DFT results

Calculations on a Hg substitutional on In in rhombohedral InGaSeTe (No. 160) (-2.4% biaxial strain in the (0001) plane (indexed on the ordered cell), 14.3% Hg doping) with PBE+D3(BJ) yield a lattice constant a of 3.962 Å, a lattice constant c of 24.80 Å, a mean distance from the doped site to its 4 nearest neighbours of 2.674 Å and a change in volume per atom of -1.562 %.